Calculated properties

Task: estimate the rev-vdW-DF2 result for an ordered monolayer of the amine C10H6F17N (R-NH2 → RNH2*, R = 1H,1H,2H,2H-perfluorodecyl) on bare Ru(0001) (2.27 molecules per nm², 1 per cell) (remark: this kind of calculation missed its lab check; such changes were mostly too negative).
Answer: overlayer-induced change in work function ΔW -1.08 eV

Task: estimate the PBEsol ΔSCF on r²SCAN+rVV10 geometries result for a surface Co atom (bonded to 9 Co, and to C and Mo of the adsorbate; 0.1 Å above the adsorbate-free surface's top heavy atom; one of 3 alike) beside the adsorbed product of the step Mo(CO)6 → Mo(CO)5* + CO* on adsorbate-free Co(0001) (surface coverage 1.19 nm⁻²) (remark: its lab check passed, but had no case like this; the product may have lower forms; about the mean of a spin-split line).
Answer: Co 2p3/2 relative binding energy (substrate line set to zero) -0.12 eV